Simulation summary

DD-RSH-CAM run on 2H-tungsten(IV) sulfide (P63/mmc, hexagonal), zinc at an interstitial site (Zn_i) finished: minimum Zn–S interatomic distance in charge state +2 = 2.45 Å, minimum Zn–S interatomic distance in charge state +1 = 2.47 Å
DD-RSH-CAM run on zinc-blende CdS (F-43m), Zn on Cd's site finished: minimum Zn–S interatomic distance in charge state +2 = 2.29 Å, Zn displacement from the ideal lattice site, charge state +2 = 0.54 Å, minimum Zn–S interatomic distance in charge state 0 = 2.40 Å, Zn displacement from the ideal lattice site, charge state 0 = 0.00 Å
HSE06 run on 2H-moly disulfide (P63/mmc, hexagonal), substitutional zinc impurity at the molybdenum site (Zn_Mo) (remark: this charge state isn't settled) finished: minimum Zn–S interatomic distance in charge state -4 = 2.44 Å, Zn displacement from the ideal lattice site, charge state -4 = 0.02 Å